Calculated properties

Q: What does MACE-MPA-0 (machine-learned potential) give for Pd5Ni intermetallic (space group R32, no. 155)?
A: The incompressibility is 149 GPa.

Task: estimate the PBEsol result for ZnIn2Se2S2 (space group Cmm2) (remark: doubtful).
Answer: static εr 11.0

Task: estimate the r²SCAN result for a neutral La-site vacancy in LaPdIn intermetallic (space group P31m, no. 157) (relative to the pure elements, supercell of 27 atoms).
Answer: energy of formation 3.26 eV

Task: estimate the PBEsol result for neutral Ta on the Mo site (site 1 of 4) in TaMo15 intermetallic (space group Pm-3m, no. 221) (32-site supercell, μ_Ta at the Ta-rich limit).
Answer: energy of formation -0.55 eV

Task: estimate the r²SCAN result for α-PbO2-type GeO2.
Answer: me* 0.24 m_0

Q: What does r²SCAN give for CrRh3 (space group Pm-3m)?
A: The DOS within ~0.4 eV of EF is 0.959 states/eV per atom, the near-EF spin polarization is 22.88 % and the maximum atom-resolved spin moment is 2.932 μB.

Task: estimate the HSE12 result for HfGe3O8 (space group C2/m, no. 12).
Answer: theoretical largest spacing between adjacent energy levels near the Fermi level 4.512 eV and theoretical HOMO-LUMO gap 4.512 eV

Task: estimate the AM05 result for strontium zinc cadmium oxide (Sr4ZnCdO6) (space group C2/m, no. 12) (remark: doubtful: it includes the strain energy of another functional's geometry).
Answer: mixing enthalpy with respect to Immm Sr2ZnO3 and Immm Sr2CdO3 -2.318 meV per atom